Computed values

We ran HSE06 on B on C's site next to interstitial O in 4H-SiC [P63mc] (4H polytype, charge +2, spin 1/2, on the quasi-cubic site of C, about Cs symmetry, nucleus: C with 4 Si at 1.84 to 1.90 Å, 2.81 Å from the atom with the most spin, mean of 2 alike) and found that its smallest-magnitude principal value of the ¹³C hyperfine tensor is 4.52 MHz, its middle principal component of the carbon-13 HFC tensor (ordered by magnitude) is 4.81 MHz, its largest-magnitude principal component of the carbon-13 HFC tensor is 20.3 MHz and its core contribution to A_iso(¹³C) is -5.54 MHz.
We ran ωB97M-V/C-PCM//B3LYP-D4 on Si–N bond cleavage in SiF3-N(SiH3)2 (silicon nitride cluster model) via acid hydrolysis with aqueous H3O⁺ (3 further explicit waters, etchant at 1 mol/L, associative path) (remark: this method missed its lab check; in ωB97M-V/SMD it lies below a neighboring minimum, so is no barrier from that side) and found that its ΔG(TS2, 2 H transfers) vs. separated reactants at 25 °C is 82.1 kJ mol⁻¹.
We ran transition-state theory on r²SCAN+rVV10 on the reaction C2H3O2* + NH3 → AcOH + NH2* at a full inhibitor layer of acetic acid (bound by AcOH + OH* → C2H3O2* + H2O; 0.7 per nm²) on methylated amorphous SiO2 (a model of SiOCH), with 2.8 Si-CH3 and 1.4 OH per nm² (1.45 nm² cell, gas at 10 Pa) (remark: this method missed its lab check on layers' densities and losses; one patch of a glass that a learned potential made; the slab may have a lower form) and found that its log10 of net reaction events per site per second at 150 °C, disregarding competing reactions is -3.3, its log10 of net reaction events per site per second at 250 °C, disregarding competing reactions is -2.7, its log10 of net reaction events per site per second at 350 °C, disregarding competing reactions is -2.2 and its log10 of net reaction events per site per second at 450 °C, disregarding competing reactions is -1.8.
We ran HSE06 on r²SCAN geometries on a Zn atom (bonded to 5 O; to 4 O without the defect; 2.09 Å from the defect) at an O vacancy (charge +2; the missing O was bonded to 1 In and 3 Zn; nearest metals Zn at 2.1 Å, In at 2.2 Å, Zn at 2.3 Å, Zn at 2.4 Å and In at 3.4 Å) in amorphous oxide of In and Zn in the atomic ratio 1:3 (remark: such values missed their lab check; a learned potential made the glass; includes a lasting rearrangement of the glass) and found that its ⁶⁷Zn quadrupolar coupling constant C_Q is -23.8 MHz.
We ran r²SCAN on r²SCAN+rVV10 geometries on a Ti atom (bonded to 4 Cl, and to Rh of the surface) of intact adsorbed TiCl4 on bare Rh(111) slab (coverage 1.01 per nm²) and found that its ground-state partial charge on Ti from Bader analysis is 1.70 e, its Bader charge on core-ionised Ti, counting the hole's positive charge is 1.36 e and its adsorbate Bader electron gain in the core-hole state (overstates charge transfer) is 1.19.
We ran transition-state theory on r²SCAN+rVV10 on the reaction C2H5O* → C2H4O + H* at a full inhibitor layer of ethanol (bound by EtOH → C2H5O* + ½ H2; 4.2 per nm²) on Pt(111) (clean surface) (1.67 nm² cell) (remark: this method missed its lab check on layers' densities and losses; other bonds change too) and found that its forward Arrhenius activation energy at 250 °C is 0.83 eV, its log10 of the forward-reaction A-factor (in 1/s) at 250 °C is 13.5, its log10 of the forward rate constant in s⁻¹ at 250 °C is 5.6, its common logarithm of the rate coefficient for the reverse process (per second) at 250 °C is 10.7, its Arrhenius-form activation energy for release of the gaseous product from the surface at 250 °C is 0.64 eV and its log₁₀ of the Arrhenius prefactor for desorption of the gaseous reaction product, in s⁻¹, at 250 °C is 16.3.
When a free-standing (-201) film of 10 cation layers cut from θ (C2/m) Al2O3 (indexed on a 11.8 × 2.9 × 5.6 Å cell, bare) is calculated with r²SCAN+rVV10 (remark: not checked against measurements), the diagonal component of the surface stress tensor along the 2.90 Å cell edge (tension positive) is -4.14 N/m, the surface stress perpendicular to the 2.90 Å cell edge (tensile positive) is -1.72 N/m and the shear surface stress along the 2.90 Å cell edge (absolute value) is 0.00 N/m.
We ran r²SCAN on a Ga vacancy with 2 added H near the amorphous SiO2/amorphous InGaZnO4 interface (2.6 Å into the amorphous InGaZnO4 from interface 1) (remark: one site in one model; one charge is only metastable; the glass itself may hold the carrier; includes a wider rearrangement of the stack; an unsure charge correction; the same calculation in HSE06 missed its lab check) and found that its defect level (+4/+1) above EV of a-InGaZnO4 is -0.16 eV.
We ran transition-state theory on PBE0-D3(BJ) on the gas-phase reaction BH2(CF3) → BH + CHF3 (remark: not checked against measurements) and found that its common logarithm of the unimolecular rate coefficient in the high-pressure limit (s⁻¹), 200 °C is -30.5, its common logarithm of the unimolecular rate coefficient in the high-pressure limit (s⁻¹), 300 °C is -22.8 and its common logarithm of the unimolecular rate coefficient in the high-pressure limit (s⁻¹), 400 °C is -17.4.
When the gas-phase reaction La(NMe2)3 → LaH(NMe2)2 + MeN=CH2 is calculated with r²SCAN-D4//PBE0-D3(BJ) (remark: not checked against measurements; the saddle lies below the separated products), the ΔH‡_298K for a single step is 111.9 kJ mol⁻¹.
When a two-atom system of uncharged F and Rb in free space (lowest electronic state found, head-on collision, by centre-of-mass energy) is calculated with scalar-relativistic r²SCAN (remark: not checked against measurements), the distance of closest approach at 1 eV is 1.550 angstrom, the distance of closest approach at 3 eV is 1.483 angstrom, the distance of closest approach at 10 eV is 1.324 angstrom, the distance of closest approach at 30 eV is 1.104 angstrom, the distance of closest approach at 100 eV is 0.864 angstrom and the distance of closest approach at 300 eV is 0.658 angstrom.
When an Ag(Ti) center in rutile (titanium dioxide) (net spin 0 μB at charge +1 and 1 μB at charge 0) is calculated with HSE06 + one-dimensional multiphonon theory (remark: the same atoms are lower as another defect; depends on the cell's size; from an extrapolated curve; other routes probably dominate; such values missed their lab check badly, and real capture can be far faster), the direct non-radiative multiphonon capture cross-section for electrons at 300 K, defect initially in charge state +1 is 1.1e-23 cm², the direct non-radiative multiphonon capture cross-section for electrons at 150 K, defect initially in charge state +1 is 1.3e-24 cm², the direct non-radiative multiphonon capture cross-section for electrons at 450 K, defect initially in charge state +1 is 1.1e-22 cm², the direct multiphonon rate coefficient for electron capture at T = 300 K into the defect with initial charge q = +1 is 1.4e-16 cm³/s and the activation energy of the electron capture cross-section near 300 K, charge state +1 is 0.13 eV.
When [Ta(C2O4)(OH)3(H2O)] in water (distorted octahedral, singlet, ligand bound by 2 carboxyl O; ligand, in any protonation state: oxalate) is calculated with ωB97M-V/SMD//B3LYP-D4 with no outer waters, the q_IAO(Ta) is 2.02 e, the intrinsic atomic orbital charge on the oxalate ligand is -1.25 e, the net IAO charge on the coordinated water molecule is 0.19 e, the mean IAO partial charge on the OH ligands is -0.32 e and the IAO partial charge of the most positively charged hydrogen atom is 0.446 e.
When a Si dangling bond (backed by two Si and one O) near the interface of SiO2 on Si(001) (1.2 Å into the Si from interface 1, total charge 0, reaction: Si• + H2S → Si-SH + H) is calculated with HISS (remark: one path at one site in one model; the bonds that change differ from those named; the released atom ends up bonded, not free; not checked against measurements), the saddle-point energy relative to the neutral dangling bond and H2S at infinite separation is 0.65 eV and the energy of the final state with respect to the neutral dangling bond plus free H2S is -0.65 eV.
We ran HSE06 on wurtzite Al0.75Sc0.25N with 4.17% B on the cation sublattice (stress-free, one quasi-random Al34Sc12B2N48 cell) and found that its vL along c at constant D is 9.32 km s⁻¹.
When the gas-phase dissociative electron attachment e⁻ + AcOtBu → OtBu⁻ + CH3CO (parent molecule: tert-butyl acetate) is calculated with B2GP-PLYP-D3(BJ)//ωB97X-D3(BJ) (remark: not checked against measurements), the thermodynamic threshold energy at 0 K is 2.34 eV.
When the gas-phase reaction Pt(CH2CHCH2)2 → PtH(CH2CHCH2) + CH2CCH2 is calculated with CCSD(T)//PBE0-D3(BJ) (remark: the same calculation in ωB97M-V missed its lab check on main-group barriers; the saddle lies below the separated products; a bond opens before this saddle, over an unknown barrier), the activation enthalpy ΔH‡ at 298 K, one step is 131.8 kJ mol⁻¹.
We ran r²SCAN + harmonic transition-state theory on an O vacancy near the interface of SiO2 on Si0.5Ge0.5(001) strained to Si (0.9 Å into the Si0.5Ge0.5 from interface 1, total charge 0, reaction: Si-Si + H2 → Si-H + H-Si) (remark: one path at one site in one model; only H's modes are counted; no tunnelling; not checked against measurements) and found that its hydrogen/deuterium rate ratio of the back reaction at 125 °C is 2.1 and its hydrogen/deuterium rate ratio of the back reaction at 400 °C is 1.7.
We ran r²SCAN ΔSCF on r²SCAN+rVV10 geometries on a C atom (in CH3; bonded to 3 H, and to Ge of the surface) of reacted AlMe2Cl (split into CH3AlCl (on Ge) and CH3 (on Ge)) on bare Ge(100), with buckled dimers (p(2×2)) (coverage 0.78 per nm²) (remark: not checked against measurements; other products may be lower) and found that its C 1s binding energy shift relative to C bonded to 3 H and Al in gas-phase AlMe2Cl is -1.48 eV, its initial-state part of the C 1s shift (relative to C bonded to 3 H and Al in gaseous AlMe2Cl) is 0.75 eV and its final-state (screening) part of the C 1s shift (relative to C bonded to 3 H and Al in gaseous AlMe2Cl) is -2.23 eV.
We ran ωB97M-V//ωB97X-D3(BJ) on the gas-phase dissociation GeCp2⁻ (rearranged) → GeCp + Cp⁻ (remark: not checked against measurements) and found that its energy change on dissociation at 0 K is 1.11 eV.
When the reaction RuCl2(CO)2* → RuCl(CO)2* + Cl* on Ru(0001) is calculated with rev-vdW-DF2, the Ru–Cl distance in the transition state, breaking bond is 3.26 angstrom, the magnitude of the imaginary vibrational wavenumber at the saddle point, slab kept rigid is 68 cm-1, the net atomic Bader charges summed over the adsorbate in the transition state is -1.18 e and the ZPVE correction to the forward barrier height is -0.01 eV.
When aqueous [Ni(C3H2O4)(OH)(H2O)3]⁻ (octahedral, triplet, ligand bound by 2 carboxyl O; ligand, in any protonation state: malonate) is calculated with B3LYP-D4/C-PCM with 12 explicit outer waters, the average Ni–O(carboxyl) bond length is 2.069 angstrom, the ⟨r(Ni–OOH)⟩ is 2.034 angstrom, the d_avg(Ni–OH₂) is 2.133 angstrom, the count of donated hydrogen bonds to outer-sphere water is 6 and the number of hydrogen bonds donated to the solute by outer-shell water molecules is 8.
We ran r²SCAN on an O atom (bonded to 1 In, 2 Ga and 1 Zn; 2.49 Å from the defect) at an O vacancy (charge 0; the missing O was bonded to 1 Ga and 3 Zn; nearest metals Zn at 1.5 Å, Zn at 1.6 Å, Zn at 1.6 Å, Ga at 2.7 Å and In at 3.5 Å) in amorphous In-Ga-Zn oxide (In:Ga:Zn = 1:2:1) (remark: such values missed their lab check; a learned potential made the glass; the sign means little, as η is near 1) and found that its ¹⁷O QCC (C_Q) is -2.60 MHz and its quadrupolar asymmetry parameter ηQ is 0.93.
We ran r²SCAN on rescaled RPBE geometries on vacancy-trapped oxygen in Co (cobalt) [P63/mmc] (ferromagnetic, O next to 5 Co, including the vacancy's formation, O taken from H2O with release of H2) (remark: not checked against measurements; this functional tends to overestimate metals' moments) and found that its solution energy without ZPE correction is 2.85 eV and its dissolution energy with RPBE zero-point correction is 2.62 eV.
We ran r²SCAN on the polar Pca2₁ phase of Hf0.5Zr0.5O2 with 12.5 cat.% Ti ((111) film at 0% biaxial strain, one quasi-random Hf14Zr14Ti4O64 cell) (remark: not checked against measurements) and found that its mean static dielectric constant at fixed strain is 29.2, its low-frequency dielectric constant along the growth direction at constant strain is 28.2, its average ion-clamped dielectric constant ε∞ is 5.09, its ε11^S (static, a = long axis) is 23.4, its static dielectric constant along b at fixed strain is 31.6 and its static relative permittivity εr along the polar c-axis at constant strain is 32.5.
When the isolated neutral La–La diatomic system (lowest electronic state found, spin-unrestricted) is calculated with scalar-relativistic PBE0 (remark: unlike r2SCAN's), the N↑ − N↓ at 0.4 Å separation is 2, the N↑ − N↓ at 2 Å separation is 0.00 and the N↑ − N↓ at 2.6 Å separation is 0.00.
When Al(N(CH3)2)2(C5H7O2)* → Al(N(CH3)2)2* + C5H7O2* on RhAl(110) (Al/Rh termination, C5H7O2 = acetylacetonate) (acac: acetylacetonate) is calculated with r²SCAN+rVV10//rev-vdW-DF2 (remark: the same calculation in rev-vdW-DF2 missed its lab check; the saddle has no imaginary mode on a rigid slab; the barrier may be too low, as DFT didn't follow the whole path; a much lower path may exist), the intrinsic activation energy of the surface step, from the adsorbed reactant is 1.44 eV and the transition-state energy relative to the gas-phase reactant is -1.25 eV.
When aqueous Si-O bond rupture in the Si(NH2)2(OH)-OSiH3 cluster model of Si oxynitride with HF and H3O⁺ as co-reactants (3 further explicit waters, etchant at 1 mol/L, its parts already together, associative path) is calculated with r²SCAN-D4/SMD//B3LYP-D4 (remark: this method missed its lab check; probably overstates the barrier, as another protonated group would leave first), the maximum Gibbs energy rise from the reactants or any minimum to a later transition state at 25 °C is 35.0 kJ mol⁻¹ and the log10 of the Eyring rate constant per bond (s⁻¹) at 25 °C and 1 M preassociated etchant is 6.7.
When Si-terminated tetragonal MoSi2(112) with Cu substituted for one first-layer Si atom is calculated with rev-vdW-DF2 (remark: metastable, as the impurity lies lower away from the site), the Cu height above the topmost atoms of the clean surface is 0.12 angstrom, the off-center displacement of Cu is 0.17 angstrom, the r(Cu–nearest Si) is 2.47 angstrom, the r(Cu–nearest Mo) is 2.65 angstrom, the Bader net atomic charge Q(Cu) is -0.04 e and the maximal displacement magnitude among host atoms is 0.15 angstrom.
When free-standing GaS monolayer with Ga at the S site is calculated with HSE06 (remark: the defect holds the carrier little better than the perfect sheet does; the same atoms are lower as another defect; such values missed their lab check), the E(2+/+) - E_VBM is -0.22 eV, the E_CBM - E(2+/+) is 3.46 eV and the charge-state transition energy E(+2/+1) on the absolute vacuum scale is -6.99 eV.
We ran rev-vdW-DF2 on Ta(HN(CH3)2)(N(CH3)2)N adsorbed on N-terminated ε-TaN(10-11) and found that its shortest Ta-N distance (adsorbate Ta, surface N) is 2.23 angstrom, its d_min(Ta_ads-Ta_surf) is 2.73 angstrom, its shortest N-Ta distance (adsorbate N, surface Ta) is 2.06 angstrom, its r_max(Ta–N), adsorbate-internal bonds is 2.25 angstrom and its r_max(C–N), adsorbate-internal bonds is 1.49 angstrom.
When Cu1 Ge4 Zr2 [Cmcm] (r2SCAN structure, axes c < a < b) is calculated with r²SCAN + SOC, the Sharvin conductance per unit area through the (001) plane is 0.365 ×10¹⁵ S/m², the Sharvin conductance per unit area through the (100) plane is 0.392 ×10¹⁵ S/m², the Sharvin conductance per unit area through the (010) plane is 0.176 ×10¹⁵ S/m², the Sharvin conductance per unit area through the (110) plane is 0.390 ×10¹⁵ S/m², the Sharvin conductance per unit area through the (101) plane is 0.344 ×10¹⁵ S/m² and the Sharvin conductance per unit area through the (011) plane is 0.364 ×10¹⁵ S/m².